Simulation summary

According to CAM-B3LYP, AgTl4AlSe8 [P-42m, #111] has a computed bandgap of 3.09 eV.
At the DFT (LDA) level, Ga4SnSb2S [I-42m, #121] (on the lattice of Ga4SnSb2Se) shows a computed bandgap of 0.00 eV.
According to DFT (LDA), RhCu2Ga [P4/mmm, #123] (+3% uniaxial strain along [110], other dimensions held) has a computed bandgap of 0.00 eV.
At the vdW-DF3-opt1 level, InGeAlTe3 [P3m1] shows a computed bandgap of 0.00 eV.
At the DSH level, tetragonal BaO2 [I4/mmm, #139] shows a computed bandgap of 5.65 eV.
At the DFT-HSE06 level, BeZnSn2P2As2 [P1, #1] (on the lattice of BeZnGe2P2As2) shows a computed bandgap of 1.30 eV.
At the HSEsol+SOC level, PtCu2In [I-4m2] shows a computed bandgap of 0.00 eV.
According to HISS, BaSrSc4In2Ga2 [Amm2] has a computed bandgap of 0.00 eV.
At the DFT-r2SCAN level, Ga3AlN4 [Amm2] (+3% uniaxial strain along [001]) shows a computed bandgap of 2.52 eV. In the lab, Al0.25Ga0.75N (alloy) shows an optical gap of 4.2 eV (film, nanostructure, 10 K, approximate absorption edge, waveguide layer in GaN quantum dot heterostructure, photoluminescence excitation).
At the BLYP level, orthorhombic BeSiN2 (+1.6% biaxial strain in the (001) plane) shows a computed bandgap of 5.53 eV.
At the DFT (LDA) level, Sc4PAsBi2 [P2/m] (at 1.5 GPa) shows a computed bandgap of 0.00 eV.
At the DFT-PBEsol level, Mg2SeTe [P4/mmm, #123] (+3.38% shear strain between [100] and [001]) shows a computed bandgap of 0.56 eV.
At the PBE0 level, MgCd2Zn4O7 [Cm, #8] shows a computed bandgap of 2.93 eV.
According to DFT-PBEsol, Zn7S4TeSe2 [Cm] has a computed bandgap of 0.93 eV.
According to r2SCAN0, Ge2SeTe [R3m, #160] has a computed bandgap of 1.01 eV.
At the DD-r2SCANH level, Li2KInCl6 [R-3, #148] shows a computed bandgap of 7.62 eV.